Calculated properties

compound	symmetry	case	theory	calculated band gap [eV]
B2Br3I3	P-6	at 1 GPa	DD-r²SCANH	4.61
Nb2Cr3Fe	R-3m	-	PBEsol+DMFT	0.00